{"compound": "CaScBi2", "space_group": "R-3m", "method": "r²SCAN", "mean atomic volume [Å3/atom]": 30.5}